r²SCAN predicts that monoclinic ordered RbBeBr₂.₅Cl₀.₅ (space group Cm, no. 8) has a directionally averaged hole effective mass (harmonic mean) of 1.699 m0, a largest normal-mode wavenumber at the simulation cell's Brillouin-zone center of 540.6 cm^-1 and a RbBeCl₃–RbBeBr₃ mixing energy (Cmc21 endmembers as reference) of -0.324 meV per atom.

PBEsol predicts that tetragonal ZrGeO₄ (space group I4₁/amd, no. 141) has a directionally averaged hole effective mass (harmonic mean) of 2.347 m0, a G_Hill of 84.77 GPa, an aggregate Young's modulus Y (VRH) of 223.5 GPa, a C11 of 356.2 GPa, a C12 of 79.55 GPa and a C13 of 141.5 GPa.

r2SCAN+D3(BJ)-ATM gives orthorhombic AuYSrSeTe₂ (space group Cmcm, no. 63) a directionally averaged hole effective mass (harmonic mean) of 0.290 m0.

PBEsol predicts that orthorhombic ordered Ga₀.₈Al₀.₂P₀.₆As₀.₄ (space group Imm2, no. 44) has a directionally averaged hole effective mass (harmonic mean) of 0.299 m0, a G_Hill of 47.53 GPa, an aggregate Young's modulus Y (VRH) of 118.8 GPa, a Hill-averaged Poisson ratio of 0.249 and a HV (empirical estimate) of 7.178 GPa.